Computed values

Within r²SCAN+rVV10, Mg3Sb2 (magnesium antimonide) in Ia-3 is found to have an electron effective mass of 0.34 m_e.
Within r²SCAN+rVV10, K2LiCu2Cl6 (potassium lithium copper chloride) in C2/m is found to have a nearest neighbours (Cu–Cl) of 2.17 Å, a nearest neighbours (Li–Cl) of 2.52 Å and a nearest neighbours (K–Cl) of 3.11 Å.